First-principles data

## Cl adatom on fcc Ir(100), one per surface cell, 118 Å² surface cell
LAK + Boltzmann transport results
remark: the same calculation in r2SCAN missed its lab check
1 − p, with p the Fuchs specularity parameter (0 for specular reflection): 0.411
excess resistivity × film thickness per surface, thick-film limit: 3.09 μΩ cm nm
diffuse scattering cross section per defect: 17.2 Å²
increase in ρt over the clean surface, normalized to 1 defect per nm²: 1.29 μΩ cm nm

## CsCl-type IrAl(110) with one adsorbed Al atom per cell, 101 Å² surface cell
PBEsol + SOC + Boltzmann transport results
remark: the same calculation in r2SCAN missed its lab check on pure metals; a wider cell would probably scatter more
1 − p, with p the Fuchs specularity parameter (0 for specular reflection): 0.279
direction-averaged (ρ − ρ_bulk)·d per surface of a thick film: 12.12 μΩ cm nm
dρ/d(1/t) per surface in the thick-film limit, J ∥ [001]: 7.95 μΩ cm nm
dρ/d(1/t) per surface in the thick-film limit, J ∥ [1-10]: 16.17 μΩ cm nm
diffuse scattering cross section per defect: 8.7 Å²
increase in ρt over the clean surface, normalized to 1 defect per nm²: 3.76 μΩ cm nm

## MnP-type NiSi(010) with one surface Si vacancy per cell, 114 Å² surface cell
PBEsol + Boltzmann transport results
remark: the same calculation in r2SCAN missed its lab check on pure metals
1 − p, with p the Fuchs specularity parameter (0 for specular reflection): 0.691
direction-averaged (ρ − ρ_bulk)·d per surface of a thick film: 15.02 μΩ cm nm
dρ/d(1/t) per surface in the thick-film limit, J ∥ [100]: 12.53 μΩ cm nm
dρ/d(1/t) per surface in the thick-film limit, J ∥ [001]: 17.53 μΩ cm nm
diffuse scattering cross section per defect: 33.9 Å²
increase in ρt over the clean surface, normalized to 1 defect per nm²: 7.37 μΩ cm nm

## H-adsorbed bcc Mo(211), 1 H atom per simulation cell, 146 Å² surface cell
r²SCAN + Boltzmann transport results
remark: this method missed its lab check
1 − p, with p the Fuchs specularity parameter (0 for specular reflection): 0.449
direction-averaged (ρ − ρ_bulk)·d per surface of a thick film: 5.15 μΩ cm nm
dρ/d(1/t) per surface in the thick-film limit, J ∥ [1-1-1]: 4.29 μΩ cm nm
dρ/d(1/t) per surface in the thick-film limit, J ∥ [01-1]: 6.02 μΩ cm nm
diffuse scattering cross section per defect: 9.6 Å²
increase in ρt over the clean surface, normalized to 1 defect per nm²: 1.11 μΩ cm nm

## hcp Ru(0001) roughened by 0.25 monolayer of its own atoms on random lattice sites, mean of 2 samples, 101 Å² surface cell
LAK + Boltzmann transport results
remark: the same calculation in r2SCAN missed its lab check
1 − p, with p the Fuchs specularity parameter (0 for specular reflection): 0.698
excess resistivity × film thickness per surface, thick-film limit: 5.00 μΩ cm nm

## clean, flat fcc Rh(221) surface, primitive surface cell
PBEsol + Boltzmann transport results
remark: the same calculation in r2SCAN missed its lab check
1 − p, with p the Fuchs specularity parameter (0 for specular reflection): 0.795
direction-averaged (ρ − ρ_bulk)·d per surface of a thick film: 4.42 μΩ cm nm
dρ/d(1/t) per surface in the thick-film limit, J ∥ [1-10]: 3.50 μΩ cm nm
dρ/d(1/t) per surface in the thick-film limit, J ∥ [11-4]: 5.33 μΩ cm nm
fraction of drift momentum lost in electron scattering, 1 - p, before relaxation (0 if specular): 0.768
excess resistivity × film thickness per surface, thick-film limit, assuming completely diffuse surface scattering: 5.56 μΩ cm nm

## Al adatom on CsCl-type RhAl(110), one per surface cell, 100 Å² surface cell
PBEsol + Boltzmann transport results
remark: the same calculation in r2SCAN missed its lab check on pure metals; a wider cell would probably scatter more
1 − p, with p the Fuchs specularity parameter (0 for specular reflection): 0.208
direction-averaged (ρ − ρ_bulk)·d per surface of a thick film: 5.75 μΩ cm nm
dρ/d(1/t) per surface in the thick-film limit, J ∥ [001]: 6.54 μΩ cm nm
dρ/d(1/t) per surface in the thick-film limit, J ∥ [1-10]: 4.93 μΩ cm nm
diffuse scattering cross section per defect: 10.6 Å²
increase in ρt over the clean surface, normalized to 1 defect per nm²: 2.93 μΩ cm nm

## Si-terminated C54 TiSi2(010) with one adsorbed Cl atom per cell, cut with its top layer 0.72 Å above the next (Ti) layer, 163 Å² surface cell, with a the shortest axis and c the longest
LAK + Boltzmann transport results
remark: the same calculation in r2SCAN missed its lab check on pure metals; the bare face reconstructs in this cell
1 − p, with p the Fuchs specularity parameter (0 for specular reflection): 0.526
direction-averaged (ρ − ρ_bulk)·d per surface of a thick film: 10.18 μΩ cm nm
dρ/d(1/t) per surface in the thick-film limit, J ∥ [100]: 6.79 μΩ cm nm
dρ/d(1/t) per surface in the thick-film limit, J ∥ [001]: 13.79 μΩ cm nm
diffuse scattering cross section per defect: 13.1 Å²
increase in ρt over the clean surface, normalized to 1 defect per nm²: 2.53 μΩ cm nm